Computed values

Q: What does HSE06 + Boltzmann transport with a constant mean free path give for NbRh [P2/m, No. 10] (r2SCAN structure, axes b < a < c) (remark: not checked against measurements; the lattice has imaginary phonons at 295 K in one or more functionals)?
A: The transverse ordinary magnetoresistance Δρ/ρ0 (three-axis mean, B × mean free path = 100 T·nm) is 1.8 %, the transverse ordinary magnetoresistance Δρ/ρ0 (three-axis mean, B × mean free path = 1000 T·nm) is 45 %, the orbital Δρ∥/ρ0 averaged over three axes at Bℓ = 100 T·nm is 0.67 % and the orbital Δρ∥/ρ0 averaged over three axes at Bℓ = 1000 T·nm is 14 %.

Task: estimate the r²SCAN result for an O atom (bonded to 2 In and 1 Zn; 3.70 Å from the defect) at interstitial H (charge +1; as a hydroxyl; nearest metals Ga at 2.5 Å, Zn at 2.5 Å, Ga at 2.7 Å, Ga at 3.4 Å and In at 3.4 Å) in amorphous InGaZnO₄ cooled from the melt at 270 K/ps (remark: not checked against measurements; a learned potential made the glass; without the cell's charged background, about 0.2 eV higher per unit of positive charge; with the core hole its sign may differ).
Answer: initial-state O 1s core-level binding energy shift relative to the O average in the defect-free film -0.37 eV and O 1s BE shift (initial state only, same atom, defective minus pristine) 0.03 eV

Q: What does r2SCAN+rVV10 give for the ZrS₂-on-GaSe bilayer (parallel, AbbA BcA → AbbA CaB sliding) (sites lettered from the bottom, anions in capitals, strained to a common lattice) (remark: not checked against measurements)?
A: The sliding barrier (out of AbbA BcA stacking) is 19.64 meV per unit cell, the sliding barrier per area (out of AbbA BcA stacking) is 1.643 meV/Å² and the sliding barrier (out of AbbA CaB stacking) is 6.68 meV per unit cell.

Task: estimate the r2SCAN with spin–orbit coupling result for HfCoP [Pnma, No. 62] (r2SCAN structure, axes b < a < c) (remark: its Fermi surface is small, so slight doping could change this greatly).
Answer: specific Sharvin conductance, (111) plane 0.0518 ×10¹⁵ S/m²

Task: estimate the rev-vdW-DF2 result for SiIOC(CH3)(CHC(CH3)(O)) adsorbed on Si-terminated MnP-type RhSi(011) (axes b < a < c) (remark: this method missed its lab check).
Answer: ΔEf (references: CH₄(g), H₂O(g), SiH₄(g), HI(g), H₂(g)) 1.01 eV

Q: What does rev-vdW-DF2 give for adsorbed CH₃O on the (101̄1) surface of ruthenium (0.93 nm² cell) (remark: lies above a mixture of thinner and denser layers in rev-vdW-DF2)?
A: The E_f/adsorbate (mean) at 11.9 per nm², gas references CH₄, H₂O and H₂ is 1.19 eV.

Q: What does transition-state theory on optB88-vdW//r2SCAN+rVV10 give for the reaction O-H* + HfCpCl3 → O-Hf(C5H5)Cl2* + HCl (HfCpCl3 = trichloro(cyclopentadienyl)hafnium) on a-Al₂O₃ (7.2 OH/nm²) (1.11 nm² cell, gas at 10 Pa) (remark: r2SCAN+rVV10 missed its lab check on sticking probabilities; a higher saddle may lie on the way; a lower path may exist; one patch of a glass that a learned potential made; other bonds change too; the slab has a lower form; with estimated vibrations)?
A: The common logarithm of the rate coefficient for the reverse process (per second) at 250 °C is 9.9 and the log10 of the reaction probability at 250 °C is 0.0.

Task: estimate the PBE0-D3(BJ)//ωB97X-D3(BJ) result for the unimolecular decomposition of SiOBr(g) to SiO(g) and Br(g) (remark: not checked against measurements).
Answer: BDE at 0 K 1.46 eV

Q: What does PBE0-D3(BJ)//ωB97X-D3(BJ) give for the gas-phase dissociative ionization e⁻ + EtCOOH → C2H5⁺ + HOCO + 2 e⁻ (parent molecule: propionic acid)?
A: The thermochemical threshold Eth(0 K) is 12.07 eV.

Task: estimate the CCSD(T)//ωB97X-D3(BJ) result for gaseous Sn(OMe)2 (name: dimethoxotin) (remark: not checked against measurements).
Answer: vertical IP 9.50 eV, adiabatic ionization energy (AIE) including structural rearrangement of the cation 8.45 eV, vertical electron affinity EA_v 0.36 eV, adiabatic electron affinity 0.67 eV and vertical detachment energy of the anion 1.05 eV

Q: What does ωB97M-V//ωB97X-D3(BJ) give for gaseous VO2Cl (name: chlorodioxovanadium) (remark: not checked against measurements; unsure, as CCSD(T) disagrees; the double hybrid and the other functionals disagree)?
A: The vertical detachment energy of the anion is 3.52 eV.

Q: What does rev-vdW-DF2 give for the elementary step CH₂C(O)CHC(CH₂)O* + O* → CH₂C(O)CHC(CH)O* + OH* on Co(0001)?
A: The d(C–H) at the transition state for the bond being cleaved is 1.48 Å, the hydrogen-oxygen distance in the activated complex (bond being formed) is 1.21 Å, the modulus of the imaginary harmonic frequency of the transition structure on a rigid slab is 1480 cm^-1, the net atomic Bader charges summed over the adsorbate in the transition state is -2.23 e and the ΔZPE‡ (forward) is -0.15 eV.

Q: What does RPBE//rev-vdW-DF2 give for Co(PF3)4 adsorbed on Co/Si-terminated CoSi(100) (remark: the same calculation in rev-vdW-DF2 missed its lab check; some starts fell apart, so it may be short-lived)?
A: The reaction energy to form it from solid cobalt and gaseous HF, PH₃ and H₂ is -4.77 eV.

Task: estimate the r2SCAN on HSE06 geometries result for a boron–hydrogen defect pair (B(Ge)–Hᵢ) in zinc-blende SiGe (an ordered alloy, charge -1, spin 1/2, about C3v symmetry, nucleus: B with 1 H at 1.32 Å and 3 Si at 2.05 Å, part of the defect, 3.06 Å from the atom with the most spin) (remark: this charge is never the stable one; probably depends on the cell's size; in a test radical the isotropic part was over 25% off the all-electron value).
Answer: isotropic ¹¹B hyperfine coupling constant 78.4 MHz and ¹¹B anisotropic hyperfine constant b (A∥ = a + 2b) 7.66 MHz

Task: estimate the r2SCAN ΔSCF on HSE06 geometries result for an O atom (bonded to 3 Al at 1.79 to 2.17 Å; 5.1 Å from the defect's centre; 4.7 Å into the amorphous Al2O3 from the interface at the N face (000-1) of GaN) at an O vacancy (charge 0; 4.8 Å into the amorphous Al2O3 from the interface at the Ga face (0001) of GaN) in a stack of Al₂O₃/GaN(0001) interface (remark: atoms' shifts narrowly missed their lab check; one small model of the interface; the glass has partly ordered).
Answer: change in the same atom's O 1s binding energy on introducing the defect -0.03 eV

Task: estimate the r2SCAN ΔSCF on r2SCAN+rVV10 geometries result for an N atom (in C16H42N4Zr; bonded to H, 2 C and Zr; donating an H bond to O) of reacted Zr(NEt2)4 (turned into C16H42N4Zr (with H2 from the slab, on O)) on α-cristobalite SiO2(101) with 4.9 single silanols per nm² (coverage 0.61 per nm²) (remark: its lab check passed, but had no case like this; other products may be lower).
Answer: N 1s XPS binding energy referred to the vacuum level of the surface before adsorption and calibrated to a single measured peak 405.08 eV